At the LAK level, Li₃In₂ in R3̄m, no. 166 (r2SCAN structure) shows a Sharvin conductance per unit area through the (0001) plane of 0.373 ×10¹⁵ S/m², a Sharvin conductance per unit area through the (101̄0) plane of 0.461 ×10¹⁵ S/m², a Sharvin conductance per unit area through the (112̄0) plane of 0.462 ×10¹⁵ S/m² and a Sharvin conductance per unit area through the (101̄1) plane of 0.443 ×10¹⁵ S/m².
According to r2SCAN, tantalum in Im3̄m, no. 229 (in tension along [110], other stresses relaxed) (remark: past the first instability in r2SCAN) has a lowest vibrational frequency of a small supercell strained 10% in tension (rigid translations removed, imaginary shown as negative) of -0.71 THz, a lowest vibrational frequency of a small supercell strained 12.5% in tension (rigid translations removed, imaginary shown as negative) of -0.87 THz, a lowest vibrational frequency of a small supercell strained 20% in tension (rigid translations removed, imaginary shown as negative) of -0.38 THz and a lowest vibrational frequency of a small supercell strained 30% in tension (rigid translations removed, imaginary shown as negative) of -1.49 THz.
According to ωB97M-V//ωB97X-D3(BJ), ion-pair production in the gas phase (e + SiH₂(SH) → SiH(SH)⁺ + H⁻ + e) (remark: not checked against measurements) has a reaction threshold energy from thermochemistry at 0 K of 10.22 eV.
At the PBE0-D3(BJ)/SMD//B3LYP-D4 with no outer waters and a literature proton hydration energy level, the aqueous equilibrium [Fe(C2H5NO2)(OH)(H2O)4]²⁺ ⇌ [Fe(C2H4NO2)(OH)(H2O)3]⁺ + H2O + H⁺ (ligand, in any protonation state: glycinate) (remark: the same calculation in ωB97M-V/SMD missed its lab check; the method's mean absolute error on like measurements is 4.1 log units) shows a dissociation constant (pKa, 25 °C) of 0.9.